When the (11-20) face of WMgSiO₆ in P312 is calculated with DFT-r2SCAN, the surface energy per unit area is 0.8 J m-2.